Simulation summary

Compound; Case; Theory; Isotropic ¹³C hyperfine coupling a [MHz]; Axial ¹³C hyperfine coupling b (A∥ = a + 2b) [MHz]; Net spin on the atom (in its Voronoi cell) [electrons]
4H-silicon carbide; fluorine–arsenic defect pair (F_{C}–As_{Si}), 4H polytype, charge +1, spin 1/2, on the hexagonal site of Si and the quasi-cubic site of C, about C1 symmetry, nucleus: C with 3 Si at 1.87 to 1.89 Å and 1 As at 2.00 Å, 4.96 Å from the atom with the most spin; DD-PBE0 on HSE06 geometries; 40.6; 4.47; 0.051